DFT results

Calculations on MgInS2 in Fd-3m with DFT (r2SCAN) yield a root-mean-square Fermi velocity of 5.35 10⁵ m/s, a plasma frequency along a of 3.60 eV, a plasma frequency along b of 3.60 eV and a plasma frequency along c of 3.60 eV. Calculations on CdZn3Se4 in P63mc (bands: hse06, direction: fastest, kelvin: 300, field: 100, length: 50) with ensemble Monte Carlo (on r2SCAN's valleys corrected by HSE06) yield a maximum drift velocity of electrons of 1.85 10⁷ cm/s, a field at which electrons reach 90% of their maximum velocity of 21 kV/cm, a field at the electrons' peak velocity of 27 kV/cm, a fall of the electrons' velocity between the field of its maximum and twice that field of 31 %, a drift velocity of electrons at 100 kV/cm of 0.87 10⁷ cm/s and a mean energy of electrons at 100 kV/cm of 1.166 eV.